DFT results

At the r2SCAN+rVV10 level, K2NpSnSe4 in P2/m shows a conduction-band effective mass of 6.60 m_0. At the r2SCAN+rVV10 level, K1 Np1 S2 in No. 166 shows a conduction-band effective mass of 0.44 m_0. According to r2SCAN+rVV10, Br1 Ca1 Cl2 Tl1 in No. 63 has a conduction-band effective mass of 0.53 m_0. At the DFT (r2SCAN) level, Bi1 Co1 Zr1 in No. 216 shows a conduction-band effective mass of 1.40 m_0. At the DFT (r2SCAN) level, LiAg4F7 in P1 shows a conduction-band effective mass of 17.00 m_0. At the r2SCAN+rVV10 level, RbICl4 in I4/mcm shows a conduction-band effective mass of 1.30 m_0. At the r2SCAN+rVV10 level, C6H6BrCuNO4 in P21/c shows a conduction-band effective mass of 35.00 m_0. At the r2SCAN+rVV10 level, Ag2 Ra1 S4 Sn1 in No. 23 shows a conduction-band effective mass of 0.31 m_0.